crystal & symmetry & functional & remark & alloy formation enthalpy from the P2/m parent compounds Pd$_2$Au$_3$Cu$_2$Si$_3$ and Pd$_2$Au$_3$Sb$_2$Si$_3$ [meV/atom] \\
\hline
Pd2Au3CuSbSi3 & Pm & GGA-PBEsol & doubtful: the cell and its end members may not have kept one structure & 20.27 \\